DFT results

YVO2(SeO3)2 (Aem2) by r2SCAN -> largest electrons' part of the Pockels coefficient 3.47 pm/V